DFT results

Crystal & Symmetry & Functional & Mean atomic volume [Å³ per atom] \\
\hline
Co2Si3Te3 & R-3 & r2SCAN+rVV10 & 19.3 \\